At the r2SCAN meta-GGA level, diffusion of the interstitial H along the (114)[1-10] symmetric tilt grain boundary in C11b MoSi2 (remark: not checked against measurements) shows an energy barrier to migration along [1-10] of 0.75 eV, an energy barrier to migration along [22-1] of 1.21 eV, a lowest-direction migration energy relative to bulk of 0.39 eV and a migration barrier in the easiest direction minus the bulk's, plus the segregation energy of -0.44 eV.

According to HSE06 hybrid DFT, Au on Si's site with added H near the interface of SiO2 on Si0.75Ge0.25(001) strained to Si (at a depth of 3.6 Å in the Si0.75Ge0.25 from interface 1) (remark: one site in one model; not checked against measurements) has a Fermi level position above the Si0.75Ge0.25 VBM where the stable charge state changes between 0 and -1 of 0.35 eV and a Fermi level position above the Si0.75Ge0.25 VBM where the stable charge state changes between -1 and -2 of 0.87 eV.

At the r2SCAN meta-GGA level, a suspended (10-11)-oriented film, 0.78 nm in thickness, of niobium disilicide (NbSi2) (space group P6222, #180) (20-layer slab, Si-terminated on both sides, outermost Si–Si interlayer spacing 0.67 Å before relaxation, transport along [1-210] at 300 K, projected onto atomic spheres) (remark: partly reconstructed from the ideal cut) shows a fraction of the ballistic conductance carried by layer 1 from the top (Si) of 1.9 %, a fraction of the ballistic conductance carried by layer 2 from the top (Si) of 3.0 %, a fraction of the ballistic conductance carried by layer 3 from the top (Si) of 1.9 %, a fraction of the ballistic conductance carried by layer 4 from the top (Si) of 1.1 %, a fraction of the ballistic conductance carried by layer 5 from the top (Nb) of 11.2 % and a fraction of the ballistic conductance carried by layer 6 from the top (Nb) of 18.6 %.

At the r2SCAN+rVV10 level, a shorted MIM capacitor with a wurtzite Zn0.67Mg0.33O(0001) dielectric and Cu(111) electrodes (film of 8 cation planes, ordered alloy, rarer cation arranged in zigzag chains, cubic close-packed Cu strained in-plane to the film, abrupt interfaces and a single domain, interface the polarization is directed away from) (remark: not checked against measurements) shows an area-normalised count of contacts from film oxygen to electrode copper of 11.0 per nm², a d_min(O_film–Cu_electrode) of 2.00 Å, an average contact length d_avg from oxygen in the film to copper in the electrode of 2.11 Å, an area-normalised count of contacts from film zinc to electrode copper of 12.2 per nm², a d_min(Zn_film–Cu_electrode) of 2.81 Å and an average contact length d_avg from zinc in the film to copper in the electrode of 2.90 Å.

At the rev-vdW-DF2 level, an ordered monolayer of the thiol C6H6S (R-SH → RS* + H*, R = phenyl, H* on a surface anion) on bare α-Al2O3(1-102) (remark: not checked against measurements; a small difference, which magnifies errors) shows a reaction energy ΔE_r per molecule inserted into the monolayer (from 2.74 to 4.11 molecules/nm², negative if downhill) of -1.1 eV.

At the r2SCAN ΔSCF on r2SCAN+rVV10 geometries level, an N atom (bonded to 3 C, and to Ta of the surface) of intact adsorbed NMe3 on distorted cubic TaN(100) without adsorbates (adsorbed at an areal density of 0.65/nm²) (remark: not checked against measurements; the thin slab distorts; the surface is metastable, as it has a lower form; the slab is probably too thin, so it may be 0.4 eV off; the hole is probably overscreened in this small cell) shows a core-level N 1s binding-energy shift (relative to N bonded to 3 C in gaseous NMe3, after adding the adsorbate-free surface's work function) of 0.06 eV and a final-state (screening) part of the N 1s shift (relative to N bonded to 3 C in gaseous NMe3, after adding the adsorbate-free surface's work function) of -2.36 eV.

According to r2SCAN on r2SCAN+rVV10 geometries, a free-standing (101)-oriented anatase TiO2 film (I41/amd, 6 cation layers thick) (2×1 lateral cell (39 Å²), no adsorbates, 1 substitutional Si at Ti sites, dopants in cation layer 1 from the surface) (remark: not checked against measurements) has a solution energy (taking up α-cristobalite and giving off rutile TiO2) of 1.075 eV per Si and a change in E_vac(dopant side) − E_vac(far side) due to doping of 0.19 eV.

At the HSE06 hybrid DFT level, Sr on Si's site in zinc-blende GeSi (space group F-43m) (remark: not converged with the cell's size; a charge may not be stable; unreliable, as a larger cell changes the relaxation energy greatly) shows a Franck-Condon shift d_FC for capture of a hole by a center of charge -1 of 0.25 eV.

According to r2SCAN meta-GGA, Co substituting for Si at the (211) twin boundary in C11b WSi2 (one solute atom per 0.85 nm²) (remark: not checked against measurements; may not be fully relaxed) has a solute-induced change in the work of separation per solute atom in the Rice-Wang model, lowest-energy site on either fracture surface (negative = embrittling) of 1.38 eV, a Δ(2γ_int), solute at its most stable site on either fracture surface of 0.26 J m⁻² and a surface segregation energy from a substitutional site in bulk WSi2, solute at its most stable site on either fracture surface (negative if bound) of -0.69 eV.

According to r2SCAN+rVV10, Hf0.5Zr0.5O2 (polar orthorhombic Pca2₁) doped with Tb on 6.25% of the cation sublattice and charge-balanced by vacancies on 1.56% of O sites (0 GPa, Hf15Zr15Tb2O63 quasirandom supercell, single configuration) has a CN_eff(O) of 3.4 and a d_mean(O), bond length of 2.141 Å.

According to DFT-LDA, anatase TiO2 co-doped with 1 In substituting for Ti and 1 interstitial H per 16 formula units (lowest-energy arrangement found, stress-free, space group Pm, axes of the ideal anatase cell with a ≤ b, single domain at 0 K, clamped strain) (remark: the same calculation in r2SCAN+rVV10 missed its lab check; the cell is polar, so this may be a frozen ferroelectric's response) has a minimum eigenvalue of the total (electronic + ionic) dielectric tensor of 25.7, a principal static dielectric constant ε_2 (ε_1 ≤ ε_2 ≤ ε_3) of 52.3 and a static dielectric constant ε_s (largest principal component) of 71.0.

According to HSE06 on r2SCAN geometries, the As PKA in aluminum arsenide (AlAs) (space group F-43m, #216) (struck atom bonded to 4 Al, 18.8 eV transferred, single event, 144 atoms per cell, 0 K, initial momentum along [0.32 -0.48 1], 26° off the direction to a bonded atom, Al lying 2.2 Å downrange at a lateral offset of 1.1 Å) (remark: not checked against measurements) has a max. PE over trajectory frames (perfect lattice taken as zero) of 15.68 eV.

At the RPBE on r2SCAN geometries level, one impact of a neutral 25 eV Ar atom on α-cristobalite SiO2(101) with 4.9 Cl per nm² (incident along the normal, on a line that passes 1.52 Å from Cl 1.5 Å above the top and 1.48 Å from Si 0.5 Å below the top, slab at 0 K, at the moment of the greatest force on the projectile) (remark: not checked against measurements; one trajectory, not a mean) shows a system potential energy measured from that of the unperturbed target and the free projectile of 7.31 eV.

At the PBEsol ΔSCF on r2SCAN geometries level, a substitutional Si impurity at the Zr site neighboring a substitutional Ta impurity at the Zr site (Si(Zr)–Ta(Zr)) in monoclinic zirconium dioxide (space group P21/c, #14) (charge +1, atom: O with 1 Si at 1.69 Å and 3 Zr at 2.41 to 2.84 Å, 1.7 Å from the defect) (remark: such values missed their lab check) shows an O 1s XPS chemical shift vs. the equivalent site in the defect-free crystal of 0.50 eV and an O 1s core-level shift with respect to the site-averaged pristine bulk value of 0.72 eV.

According to r2SCAN on r2SCAN+rVV10 geometries, a Cl atom (bonded to 3 Mo of the surface) of reacted ClF3 (split into Cl (on Mo) and 3 × F (on Mo)) on Mo(110)-(2×1) with 0.5 ML of O in threefold hollow sites (adsorbed at an areal density of 0.89/nm²) (remark: other products may be lower) has a Cl Bader charge (ground state) of -0.49 e, an atoms-in-molecules (AIM) charge on Cl with the core vacancy present and its charge counted of 0.00 e and an adsorbate Bader electron gain in the core-hole state (overstates charge transfer) of 0.55.

According to RPBE//rev-vdW-DF2, the reaction CH3CH(CH3)OH* → CH3C(CH3)OH* + H* on Ir(111) precovered with 7.8 CO per nm² (1.03 nm² cell) (remark: the barrier may be too high, as the path starts above the reactants' lowest state; the layer rearranges into a higher form than its reference, and a lower one may exist; the barrier may be too low, as DFT didn't follow the whole path; any barrier to entering the layer is left out) has an E_TS relative to the gas-phase reactant of 1.79 eV.